Ru5Zr4Y (space group R-3m), (11-20) surface plane by DFT (r2SCAN) -> surface energy σ 2.21 J/m²
LiGeBO4 (space group I-4) by DFT (r2SCAN) -> mass density 3.67 g cm⁻³, decomposition energy ΔE_d (compound minus competing phases) -16 meV atom⁻¹, E_coh 5.55 eV/atom
LuScRh2 (space group Fm-3m) by DFT (r2SCAN) -> mass density 10.07 g cm⁻³, decomposition energy ΔE_d (compound minus competing phases) 15 meV atom⁻¹, E_coh 5.84 eV/atom, DOS(E_F) 0.30 per eV per atom
BaPt (space group P63/mmc) by r2SCAN+rVV10 -> formation enthalpy -0.86 eV/atom
ordered Hg0.5Cd0.5Te0.5S0.5 (space group R3m), start: HSE06 by G₀W₀@HSE06 -> lowest direct QP gap from one-shot GW starting from HSE06 0.50 eV, G0W0 offset of the lowest direct gap above the band gap (HSE06 starting point) 0.00 eV
SnIn3Au8 (space group Cm) by DFT (r2SCAN) -> atomic volume 21.6 Å3/atom
Ir4ReMg2B2As (space group P4/mbm), (110) surface plane by DFT (r2SCAN) -> surface energy σ 1.18 J/m²
TbNaO2 (space group I4_1/amd) by DFT (r2SCAN) (remark: or more) -> maximum eigenvalue of the hole effective-mass tensor 50 mₑ
NbHTe2 (space group R3m) by optB86b-vdW -> atomic volume 20.3 Å3/atom
Lu17Al6OsO36 (space group P1) by DFT (r2SCAN) -> bulk modulus 178 GPa
AgCuCdSiSe4 (space group I-4) by r2SCAN+rVV10 -> shear modulus of elasticity 19 GPa, elastic modulus (E) 51 GPa
ordered Ba0.25Sr0.75TiO3 (space group Pmm2) by hybrid DFT (HSE06) -> mass density 5.37 g cm⁻³, decomposition energy ΔE_d (compound minus competing phases) 4 meV atom⁻¹
delta′-strontium metasilicate, interstitial silver atom by r2SCAN, against HSE06's band edges -> donor level below the CBM 1.75 eV, acceptor CTL w.r.t. VBM 4.76 eV, ionization energy of the deepest defect level, measured from the nearer band edge 1.75 eV
Cu2ZnSiTe4 (space group I-4) by the study of doping limits (r2SCAN, against HSE06's band edges) -> E_pin(p-type) − E_VBM -0.08 eV, n-type doping limit (E_CBM − E_F) 0.83 eV, minimum of the electron and hole doping limits -0.08 eV
stannite Cu2CdGeSe4 (space group I-42m) by DFT (r2SCAN) -> bulk modulus 64 GPa
AgCu2SbSe4 (space group I-42m) by DFT (r2SCAN) -> mass density 5.78 g cm⁻³, decomposition energy ΔE_d (compound minus competing phases) 15 meV atom⁻¹, E_coh 3.12 eV/atom
LiTi16Fe15 (space group Fm-3m) by DFT (r2SCAN) -> net spin moment 0.00 μ_B/atom
GaNi4Y2Ge3 (space group P-4m2) by r2SCAN+rVV10 -> particle elongation (Gibbs–Wulff construction) 1.02, flatness of the equilibrium crystal habit 1, percentage of total facet area from the dominant form in the equilibrium morphology 41 %, mean surface energy of the equilibrium morphology 1.74 J/m², ΔE_f (5 nm particle) -0.519 eV/atom, equilibrium morphology sphericity 0.95
Fe8Co3ZnO16 (space group P-4m2) by DFT (r2SCAN) (remark: the magnetic order is undecided) -> highest magnetic moment on any atom 3.89 μ_B, saturation magnetic polarisation J_s 1.20 T, magnitude of the spin polarization at the Fermi level 17 %, energetic preference for ferromagnetism over the lowest-lying alternative ordering -118 meV per magnetic atom
TiP-type HfAs (space group P63/mmc), (10-11) surface by DFT (r2SCAN) -> surface energy σ 1.36 J/m²
Zn2Cu2Li (space group Cmcm) by DFT (r2SCAN) -> formation enthalpy -0.13 eV/atom
K2MgZnF6 (space group Fm-3m) by r2SCAN+rVV10 -> calculated bandgap energy 6.57 eV
RhBi4Ge5O18 (space group P1) by DFT (r2SCAN) -> formation enthalpy -1.48 eV/atom
ZnGa2GeN4 (space group Pmn21) by a search for surface states (r2SCAN) (remark: may differ on a face or cut of like energy) -> calculated E_g(surface, semilocal) 2.19 eV
zirconium(IV) oxide (space group P4_2/nmc) by r2SCAN+rVV10 -> shear modulus of elasticity 78.6 GPa, elastic modulus (E) 208 GPa [observed: Young's modulus = 200 GPa (tetragonal (Y-TZP), ceramic, yttria-stabilised); ZrO2 (monoclinic, P21/c): shear modulus = 97 GPa (polycrystal, extrapolated to zero porosity)]
NiSi64 (space group R-3m), (10-11) surface, no spin by DFT (r2SCAN) -> ionization potential 5.02 eV
Rh2NdP2 (space group P4/nmm) by DFT (r2SCAN) -> formation enthalpy -1.22 eV/atom
MgBi4O9 (space group P2/c) by DFT (r2SCAN) -> depth of the in-gap state of the self-trapped hole 0.75 eV, E_ST(h⁺) 0.261 eV
A15 RhNb3, (321) surface plane by r2SCAN+rVV10 -> electron work function 3.97 eV
ordered PbCu2Hg0.6Zn0.4S4 (space group C2), (20-1) surface plane by DFT (r2SCAN) -> surface energy σ 0.38 J/m²
Pb3Zr5Te (space group P6_3/mcm) by DFT (r2SCAN) -> mass density 9.55 g cm⁻³, decomposition energy ΔE_d (compound minus competing phases) 35 meV atom⁻¹, E_coh 4.85 eV/atom, DOS(E_F) 0.29 per eV per atom
Sc3Si2 (space group P4/mbm) by DFT (r2SCAN) -> mass density 3.27 g cm⁻³, decomposition energy ΔE_d (compound minus competing phases) 54 meV atom⁻¹, E_coh 5.05 eV/atom, DOS(E_F) 0.75 per eV per atom